Computed values

Formula & Case & Theory & Remark & ΔE vs. 0.625 SrTiO3 (perovskite) + 0.375 CaTiO3 (perovskite) [meV per formula unit] \\
\hline
perovskite cell of 8 SrTiO3 units with 3 of its strontium atoms replaced by calcium & one quasi-random cell, stress-free & r2SCAN+rVV10 & not checked against measurements; the perovskite cell's tilts and polarity may come from its cation order & 69.5 \\